{"compound": "tetragonal Ga2SSe2", "space_group": "I41md, tetragonal", "method": "PBEsol", "me* [m_0]": 0.20}
{"compound": "trigonal Li2TeBr6", "space_group": "P-31m, trigonal", "method": "MVS", "me* [m_0]": 0.91}
{"compound": "tetragonal La3O4At", "space_group": "P4/mmm, tetragonal", "method": "r2SCAN+D3(BJ)-ATM", "me* [m_0]": 1.54}
{"compound": "Be2HgZnTe4", "space_group": "P3m1", "method": "MGGAC", "me* [m_0]": 0.52}
{"compound": "rhombohedral Mg2AlIn3Se8", "space_group": "R-3m, rhombohedral", "method": "r2SCAN", "me* [m_0]": 0.35}
{"compound": "rhombohedral Pb4SSe2Te", "space_group": "R3m, rhombohedral", "method": "r2SCAN", "me* [m_0]": 0.41}
{"compound": "rhombohedral Al7As2Sb5", "space_group": "R3m, rhombohedral", "method": "LDA", "me* [m_0]": 0.09}
{"compound": "monoclinic Hf2H4SeS3", "space_group": "Cm, monoclinic", "method": "r2SCAN+D3(BJ)", "remark": "doubtful", "me* [m_0]": 0.62}
{"compound": "RbNaMgSe2", "space_group": "I-4m2", "method": "PBEsol", "me* [m_0]": 0.22}
{"compound": "trigonal BaSrAl3GaO8", "space_group": "P3, trigonal", "method": "r2SCAN+D4", "me* [m_0]": 0.41}
{"compound": "trigonal SrCa2O3", "space_group": "P-3m1, trigonal", "method": "rSCAN", "me* [m_0]": 0.55}
{"compound": "Ge2S3Se", "space_group": "Cm", "method": "LDA", "me* [m_0]": 0.43}